Simulation summary

When a silicon substitutional on germanium (SiGe) in Ge₃C₅ [P-43m, cubic] (1 in every 24 substituted) is calculated with PBE, the lattice parameter along the a axis is 4.355 Å, the average distance from the dopant site to its 4 nearest neighbors is 1.896 Å and the relative change in volume per atom is -0.461 %. We ran PBEsol on an aluminum substitutional on tin (AlSn) in zinc-blende SnGe (x_Al = 25%) and found that its lattice parameter along the a axis is 6.017 Å, its average distance from the dopant site to its 4 nearest neighbors is 2.506 Å and its relative change in volume per atom is -4.438 %. When Ge4SSe2Te [R3m] is calculated with PBE, the lattice parameter along the a axis is 3.995 Å and the unit-cell parameter c is 41.47 Å. We ran r2SCAN on L11 PtCu [R-3m] and found that its lattice parameter along the a axis is 2.717 Å and its unit-cell parameter c is 12.81 Å. Measurements on PtCu (R-3m) find a = 2.7, c = 12.9 Å (L1_1 (rhombohedral, ordered)). We ran PBEsol on CeB₆ [Pm-3m, cubic] and found that its lattice parameter along the a axis is 4.090 Å, its density ρ is 4.974 g/cm³, its mean NN distance is 1.820 Å and its shortest interatomic contact is 1.623 Å. In the lab, it shows a = 4.129 Å (cubic) and a density of 4.69 g/cm³ (288 K). We ran r2SCAN on a substitutional magnesium impurity (MgTi) in α-Ti (x_Mg = 2.78%) and found that its lattice parameter along the a axis is 2.937 Å, its unit-cell parameter c is 4.652 Å, its average distance from the dopant site to its 12 nearest neighbors is 2.927 Å and its relative change in volume per atom is 0.426 %. We ran PBEsol on a freestanding sheet of ZrSnN₂Cl₂ and found that its lattice parameter along the a axis is 3.486 Å, its lattice parameter b is 6.330 Å, its mean NN distance is 2.300 Å, its height difference Δz between the highest and lowest atoms is 6.411 Å and its average distance from Zr to its 4 nearest neighbors is 2.161 Å. When a barium substitutional on lutetium (BaLu) in LuSc₂N₃ [C2/m, monoclinic] (1 in every 5 substituted) is calculated with PBE, the lattice parameter along the a axis is 5.719 Å, the lattice parameter b is 9.949 Å, the unit-cell parameter c is 3.302 Å, the average distance from the dopant site to its 6 nearest neighbors is 2.544 Å and the relative change in volume per atom is 4.237 %. We ran PBEsol on an arsenic substitutional on carbon (AsC) (site 6 of 6) in TiSiC₂ [P3m1, trigonal] (1 in every 24 substituted) and found that its lattice parameter along the a axis is 3.193 Å, its unit-cell parameter c is 16.12 Å, its average distance from the dopant site to its 4 nearest neighbors is 2.299 Å and its relative change in volume per atom is 2.544 %. We ran r2SCAN on ScInAlN₃ [P-3m1, trigonal] and found that its lattice parameter along the a axis is 3.125 Å and its unit-cell parameter c is 15.27 Å. When Ge substituting for P (next to 1 In and 3 Tl) in TlInP2 [Cm] (under -2% of biaxial strain in the (11-20) plane ({110} on the underlying cubic axes), 12.5% Ge) is calculated with PBE, the lattice parameter along the a axis is 7.245 Å, the lattice parameter b is 4.373 Å, the unit-cell parameter c is 7.243 Å, the average distance from the dopant site to its 4 nearest neighbors is 2.620 Å and the relative change in volume per atom is 1.038 %. When B substituting for C (site 4 of 5) in SnSi4C5 [P3m1] (1 in 15) is calculated with PBE, the lattice parameter along the a axis is 3.201 Å, the unit-cell parameter c is 13.24 Å, the average distance from the dopant site to its 4 nearest neighbors is 1.974 Å and the relative change in volume per atom is 1.225 %. When NbCrGe [P-62m, hexagonal] is calculated with PBEsol, the lattice parameter along the a axis is 6.690 Å, the unit-cell parameter c is 3.324 Å, the density ρ is 8.411 g/cm³, the mean NN distance is 2.499 Å and the shortest interatomic contact is 2.389 Å. We ran PBEsol on an indium substitutional on molybdenum (InMo) in MoOSe [P2₁3, cubic] (x_In = 25%) and found that its lattice parameter along the a axis is 5.703 Å, its average distance from the dopant site to its 3 nearest neighbors is 2.429 Å and its relative change in volume per atom is 7.691 %. We ran PBEsol on an antimony substitutional on tellurium (SbTe) in rhombohedral GeTe (+1.6% biaxial strain in the (0001) plane, 1/16 doping) and found that its lattice parameter along the a axis is 4.230 Å, its unit-cell parameter c is 10.21 Å, its average distance from the dopant site to its 6 nearest neighbors is 2.916 Å and its relative change in volume per atom is -1.268 %. We ran PBE on Ga substituting for Pt in La3GdPt4Bi4 [P-43m] (1 in 8) and found that its lattice parameter along the a axis is 6.970 Å, its average distance from the dopant site to its 8 nearest neighbors is 3.107 Å and its relative change in volume per atom is 1.799 %.